{"formula": "HfZrO4", "sg": "Cmmm", "case": "substitutional B on the O site, 4j site coordinated to 2 Hf and 1 Zr atoms, average bond length 2.10 Å", "xc": "r2SCAN with HSE06 band edges", "remark": "such peaks were too low in GaN", "emission peak if radiative (hole capture at charge +3) [eV]": 1.47}
{"formula": "cubic BAs", "sg": "F-43m", "case": "C on B's site", "xc": "r2SCAN with HSE06 band edges", "remark": "such peaks were too low in GaN; this method missed its lab check on levels", "emission peak if radiative (hole capture at charge 0) [eV]": 1.40}
{"formula": "bixbyite In2O3", "sg": "Ia-3", "case": "Ti in an interstitial position", "xc": "r2SCAN with HSE06 band edges + a polaron self-interaction correction", "remark": "a lower state may be missing; an unsure finite-size correction; such peaks were too low in GaN", "emission peak if radiative (hole capture at charge +3) [eV]": 0.75}
{"formula": "tetragonal PbTiO3", "case": "P in an interstitial position", "xc": "r2SCAN with HSE06 band edges", "remark": "a lower state may be missing; an unsure finite-size correction; a charge may not be stable; such peaks were too low in GaN", "emission peak if radiative (electron capture at charge +4) [eV]": 0.82}